Calculated properties

r²SCAN+D3(BJ) predicts that C6H11AuCl2S3 (P2_12_12_1, no. 19) (+2% uniaxial strain along [001], other dimensions held) has a hole mass (harmonic mean over directions) of 4.904 m_e, an energy relative to the unstrained cell of 0.301 meV/atom and a uniaxial stress, positive in tension of 0.375 GPa.

r²SCAN gives CdS (R3m, no. 160) (at 4.5 GPa) a hole mass (harmonic mean over directions) of 0.385 m_e. Experimentally, CdS (P63mc) at ambient pressure has a hole mass of 0.8 m_e (density-of-states).

mBJ predicts that rhombohedral perovskite GaLaO3 (+5.4% shear strain between [0001] and [1-100]) has a hole mass (harmonic mean over directions) of 1.391 m_e.

r²SCAN predicts that C6H6S6 (P21/c) (at 6 GPa) (remark: doubtful) has a hole mass (harmonic mean over directions) of 1.834 m_e.

GGA-PBEsol gives C4H10 (P21/c) (at 4 GPa) (remark: doubtful) a hole mass (harmonic mean over directions) of 7.670 m_e.

GGA-PBEsol gives Ca3ScNP2 (Immm) (remark: doubtful: the gap is so narrow that the bands may be inverted) a hole mass (harmonic mean over directions) of 0.211 m_e.

rVV10+U gives Ag2MoTe4 (I-42m, no. 121) (remark: doubtful: the gap is so narrow that the bands may be inverted) a hole mass (harmonic mean over directions) of 0.547 m_e.

mTASK gives CH6BF4N3 (R3m, no. 160) (at 3 GPa) (remark: doubtful) a hole mass (harmonic mean over directions) of 4.005 m_e.